Calculated properties

crystal  space group  system  method  ΔE_sub [eV]
Ta2V3Rh  P63/mmc  Hf substituting for Ta, 1 in 12  HSE  0.00